First-principles data

SrSeO3 (space group Pnma) | r²SCAN shifted to the HSE06 gap | onset of direct absorption at 1 per μm: 5.41 eV | calculated onset above band gap: 0.10 eV | onset of direct absorption at 10 per μm: 5.49 eV | direct absorption at 589 nm: 0.00 per μm | efficiency of an ideal solar cell 0.5 μm thick by direct absorption: 0.0 %
HfSm3K3S8 (space group R-3m, rhombohedral) | r²SCAN+rVV10 shifted to the HSE06 gap (remark: 4f levels left out) | onset of direct absorption at 1 per μm: 3.41 eV | calculated onset above band gap: 0.63 eV | onset of direct absorption at 10 per μm: 3.68 eV | direct absorption at 589 nm: 0.00 per μm | efficiency of an ideal solar cell 0.5 μm thick by direct absorption: 2.1 %